DFT results

Si2H6* on Ir(111) bearing 2.5 pre-adsorbed N,N′-dimethylacetamidinate (Me-amd) ligands per nm², 1.61 nm² cell, Me-amd: N,N'-dimethylacetamidinate / rev-vdW-DF2 (remark: it may split as it lands) / max. Si-H bond length (adsorbate) 1.50 Å / silicon–silicon bond length in the adsorbate 2.35 Å